| Formula | Symmetry | Case | Functional | Result |
|---|---|---|---|---|
| wurtzite AlN | P63mc | Cr on Al's site, charge +1, spin 1, about C3v symmetry, nucleus: Al with 4 N at 1.88 to 1.92 Å, 4.95 Å from the atom with the most spin | HSE06 | ²⁷Al quadrupolar coupling constant 3.60 MHz; EFG asymmetry parameter η 0.00; ∫(ρ↑ − ρ↓) dV over the atom's Voronoi cell 0.000 electrons |
| corundum (aluminum(III) oxide) | - | Re at the Al position, charge -1, spin 1/2, about C1 symmetry, nucleus: Al with 6 O at 1.85 to 2.00 Å, 3.55 Å from the atom with the most spin | HSE06 | ²⁷Al quadrupolar coupling constant -5.40 MHz; EFG asymmetry parameter η 0.32; ∫(ρ↑ − ρ↓) dV over the atom's Voronoi cell 0.004 electrons; PAW-sphere s spin population of the atom 0.002 electrons; l = 1 component of the spin population in the atom's PAW sphere 0.002 electrons; integrated d spin density inside the atomic PAW sphere 0.001 electrons |